F-43m BAs with [Si_As] = 1.1×10²¹ cm⁻³ (3.12% of As sites), periodic array of neutral dopants, at the undoped r2SCAN lattice by r2SCAN (remark: not checked against measurements) → mean linear lattice strain if the cell were freed -0.082 %, linear lattice strain per dopant density -0.72 Å³, calculated change in the band gap from the dopants' lattice strain alone -0.003 eV
Te-substituted BAs (F-43m, 1.56% Te occupancy on the As site, 5.7×10²⁰ cm⁻³), periodic array of neutral dopants, at the undoped r2SCAN lattice by r2SCAN (remark: not checked against measurements) → mean linear lattice strain if the cell were freed 0.160 %, linear lattice strain per dopant density 2.80 Å³, calculated change in the band gap from the dopants' lattice strain alone 0.005 eV
2H-MoSe2 (P63/mmc) substitutionally doped with iodine to 6.7×10²⁰ cm⁻³ (2.08% of the selenium sites), bulk layered crystal, periodic array of neutral dopants, at the undoped r2SCAN+rVV10 lattice by r2SCAN+rVV10 (remark: not checked against measurements; rough, as the carriers share unlike valleys) → mean linear lattice strain if the cell were freed 0.163 %, lattice strain along c if the cell were freed 0.300 %, lattice strain perpendicular to c if the cell were freed 0.095 %, linear lattice strain per dopant density 2.43 Å³, calculated change in the band gap from the dopants' lattice strain alone 0.013 eV
Sb-substituted InP (F-43m, 1.56% Sb occupancy on the P site, 3.1×10²⁰ cm⁻³), periodic array of neutral dopants, at the undoped r2SCAN+rVV10 lattice by r2SCAN (remark: not checked against measurements) → mean linear lattice strain if the cell were freed 0.166 %, linear lattice strain per dopant density 5.40 Å³, calculated change in the band gap from the dopants' lattice strain alone -0.029 eV